formula, symmetry, system, theory, remark, result
In2Cu, Fm-3m, at 20 GPa, PW91, -, DOS within ~0.2 eV of EF 0.280 states/eV per atom; mean Fermi velocity ⟨vF⟩ 13.34 10⁵ m/s
ordered Sn0.5Si0.5Se2, "Cmmm, no. 65", -, PBEsol, -, DOS within ~0.2 eV of EF 0.308 states/eV per atom
SnSeTe, P3m1, -, LDA, -, DOS within ~0.2 eV of EF 0.494 states/eV per atom; modulus of rigidity (Hill average) 13.03 GPa; VRH Young's modulus 36.57 GPa; stiffness matrix element C11 87.93 GPa; stiffness matrix element C12 43.59 GPa; stiffness matrix element C13 58.02 GPa
B2 AuCd, "Pm-3m, no. 221", "+2.4% (001) biaxial strain, out-of-plane dimension fixed", revPBE, -, DOS within ~0.2 eV of EF 0.262 states/eV per atom; mean Fermi velocity ⟨vF⟩ 15.02 10⁵ m/s; strain energy Es 14.12 meV atom⁻¹; mean biaxial stress (tension positive) 4.290 GPa
ordered Sn0.4Ge0.2Si0.4, "R3m, no. 160", "(0001) biaxial strain, ε = +2%", LAK, -, DOS within ~0.2 eV of EF 0.021 states/eV per atom
Ta3Ga, "Cmmm, no. 65", -, WC, -, DOS within ~0.2 eV of EF 0.857 states/eV per atom; mean Fermi velocity ⟨vF⟩ 4.340 10⁵ m/s
NaGaSeTe, P4mm, -, LDA, -, DOS within ~0.2 eV of EF 0.413 states/eV per atom; mean Fermi velocity ⟨vF⟩ 7.007 10⁵ m/s
TiTaMo6, P4/mmm, +1% uniaxial strain along [100], SCAN, -, DOS within ~0.2 eV of EF 0.546 states/eV per atom
Ti2Sn, "P63/mmc, no. 194", at a pressure of 7.5 GPa, PBE, doubtful, DOS within ~0.2 eV of EF 0.514 states/eV per atom
ordered Ta0.5Nb0.5P, "Pmm2, no. 25", -, r2SCAN, -, DOS within ~0.2 eV of EF 0.165 states/eV per atom
CoAgCu2, P4/mmm, at 7.5 GPa, r2SCAN+rVV10, -, DOS within ~0.2 eV of EF 0.427 states/eV per atom; mean Fermi velocity ⟨vF⟩ 4.762 10⁵ m/s; spin polarisation near the Fermi level -47.40 %; largest local magnetic moment (spin contribution) 1.866 μ_B
CoNiSnSi, "P4mm, no. 99", -, LDA, doubtful, DOS within ~0.2 eV of EF 0.526 states/eV per atom
ScHfCu2, P4/mmm, -, r2SCAN, -, DOS within ~0.2 eV of EF 0.948 states/eV per atom
ordered Nb0.5Ta0.5Ag, "Imm2, no. 44", at a pressure of 3 GPa, LDA, -, DOS within ~0.2 eV of EF 0.635 states/eV per atom; mean Fermi velocity ⟨vF⟩ 4.253 10⁵ m/s
Mn2CoPdGe2, "P-6m2, no. 187", using the Mn2CoNiGe2 cell parameters, PBEsol, -, DOS within ~0.2 eV of EF 0.759 states/eV per atom; spin polarisation near the Fermi level -18.36 %; largest local magnetic moment (spin contribution) 2.412 μ_B
LiCaMg2, "P4/mmm, no. 123", "(001) biaxial strain, ε = +1.2%", SCAN, -, DOS within ~0.2 eV of EF 0.510 states/eV per atom; strain energy Es 1.128 meV atom⁻¹; mean biaxial stress (tension positive) 0.519 GPa
Zr2Ti2VN5, "R-3m, no. 166", "(0001) biaxial strain, ε = +0.8%", LDA, -, DOS within ~0.2 eV of EF 0.487 states/eV per atom
Fe3CdSn, "R3m, no. 160", "(0001) biaxial strain, ε = -1.5%", PBE, -, DOS within ~0.2 eV of EF 0.932 states/eV per atom; spin polarisation near the Fermi level -43.62 %; largest local magnetic moment (spin contribution) 2.251 μ_B; strain energy Es 5.351 meV atom⁻¹; mean biaxial stress (tension positive) -3.352 GPa
Ba-122 (barium iron arsenide), -, -, PBEsol, doubtful, DOS within ~0.2 eV of EF 0.651 states/eV per atom
Sn3SiGe2, "Imm2, no. 44", -, r2SCAN, doubtful, DOS within ~0.2 eV of EF 0.052 states/eV per atom
Pt3PdZn4, "Pmm2, no. 25", "(001) biaxial strain, ε = +2.25%", PBE, -, DOS within ~0.2 eV of EF 0.226 states/eV per atom
potassium tetrafluoroargentate(II) (K2AgF4), "Cmmm, no. 65", -, r2SCAN, "doubtful: the average over energy may be far from the value at the Fermi level itself, and can even change the other way", DOS within ~0.2 eV of EF 0.671 states/eV per atom
MoReSe4, "P-6m2, no. 187", -, PBEsol, -, DOS within ~0.2 eV of EF 0.673 states/eV per atom
Rb6PAs, P-6m2, -, PBE+D3(BJ), doubtful, DOS within ~0.2 eV of EF 0.077 states/eV per atom